* CsLiMgS₂ [No. 12], Te dopant on a S site (Te_{S}) (5-fold site), 1 in every 12 substituted: HSE (remark: doubtful: it includes the strain energy of another functional's geometry) substitution energy 1.33 eV
* La₅SbSi₂ [No. 69], Ga dopant on a Si site (Ga_{Si}), 1 in every 8 substituted: LDA (remark: doubtful: it includes the strain energy of another functional's geometry) substitution energy 0.34 eV
* LaMnIn5 [P4/mmm], Hg substituting for In (12-fold site), 1 in 20: BEEF-vdW (remark: doubtful: it includes the strain energy of another functional's geometry) substitution energy 0.21 eV
* C₂N₂Ti₅V₃ [No. 8], Si dopant on a C site (Si_{C}) (next to 3 Ti and 3 V), 1 in every 4 substituted: GGA-PBEsol substitution energy 3.07 eV
* CuAl2-type dichromium boride, Ti dopant on a Cr site (Ti_{Cr}), 1 in every 16 substituted: r2SCAN+rVV10 substitution energy -0.29 eV
* double perovskite Ba₂CoMoO₆, Nb dopant on a Mo site (Nb_{Mo}), 1 in every 4 substituted: r²SCAN (remark: doubtful: the reference from which the result counts may be unsound) substitution energy -2.33 eV
* AlB2-type titanium diboride, In dopant on a Ti site (In_{Ti}), 1 in every 8 substituted: HSE substitution energy 7.24 eV
* Cu3Au-type InPt₃, Al dopant on a Pt site (Al_{Pt}), 1 in every 24 substituted: r2SCAN+SOC (remark: doubtful: it includes the strain energy of another functional's geometry) substitution energy -1.64 eV
* AlO₄W [No. 12], Ge dopant on an Al site (Ge_{Al}), 1 in every 6 substituted: optB88-vdW (remark: doubtful: it includes the strain energy of another functional's geometry) substitution energy 4.74 eV
* Nb2Cu3Al [P63/mmc], Hf substituting for Nb, 1 in 12: GGA-PBEsol substitution energy -0.39 eV
* KAuBr6 [P-1], Cs substituting for K, 1 in 4: HSE (remark: doubtful: it includes the strain energy of another functional's geometry) substitution energy -0.24 eV
* Pd₃S [No. 63], Ag dopant on a Pd site (Ag_{Pd}) (9-fold site), 1 in every 24 substituted: PET-OMat-S (machine-learned potential) substitution energy 0.23 eV
* MgRh2Zn3Si2 [P3m1], Bi substituting for Si (site 1 of 2), 1 in 8: GGA-PBEsol substitution energy 2.09 eV
* BCoRh₂Sc [No. 123], Ni dopant on a Rh site (Ni_{Rh}), 1 in every 12 substituted: GGA-PBEsol substitution energy 0.40 eV
* AlB2-type HfB2 [P6/mmm], Nb substituting for Hf, 1 in 8: LDA substitution energy 0.88 eV
* Hf₂Ir₃Sc₂ [No. 166], Pd dopant on an Ir site (Pd_{Ir}) (11-fold site), 1 in every 21 substituted: HSE substitution energy 0.74 eV